Computed values

| formula | space group | case | functional | remark | result |
|---|---|---|---|---|---|
| CsHSe | - | (100) film, about 10 Å thick (on the ordered crystal's own axes) | PBEsol | - | unit-cell parameter a 5.553 angstrom; unit cell dimension b 7.384 angstrom; height difference Δz between the highest and lowest atoms 6.840 angstrom |
| rhombohedral InGa6P7 | R3, rhombohedral | neutral phosphorus vacancy (V_P) (site 3 of 3), periodic cell with 28 atoms | SOGGA | doubtful: the moment doesn't fit the electron count, so bands are partly filled on this k-mesh | total spin magnetic moment of the cell 0.775 μ_B; largest single-site spin moment (m_max) 0.065 μ_B |
| rhombohedral arsenic(III) telluride | - | iridium at the tellurium position (Ir_Te) (6-fold site), 1 of 21 replaced | HSE06+D3(BJ) | doubtful: it includes the strain energy of another functional's geometry | ΔE_sub 0.95 eV |
| (110)-oriented orthorhombic MoPt2 surface | Immm, orthorhombic | 9.0-Å-thick slab | r2SCAN | - | near-Fermi-level density of states (DOS, window half-width ≈ 0.2 eV) 0.639 states/eV per atom |